{"compound": "cubic antiperovskite MgCNi3", "system": "-3% biaxial strain in the (001) plane, other dimensions held", "method": "DFT (LDA)", "calculated band gap [eV]": 0.00, "measured": "unstrained MgCNi3 (perovskite, Pm-3m): band gap 0 eV (a metal, no gap)"}
{"compound": "orthorhombic silicon disulfide", "system": "-2.4% biaxial strain in the (100) plane", "method": "PBE+D3(BJ)", "bulk modulus [GPa]": 20}
{"compound": "CdCl2-type cadmium bromide", "system": "+4.5% uniaxial strain along [11-20]", "method": "PBE+D3(BJ)", "remark": "without LO-TO splitting", "highest zone-center phonon frequency [cm-1]": 157}
{"compound": "Li2AuGe", "space_group": "F-43m", "method": "PBEsol+D3(BJ)", "density of states within about 0.2 eV of the Fermi level [states/eV per atom]": 0.257, "mean Fermi velocity [10⁵ m/s]": 9.755}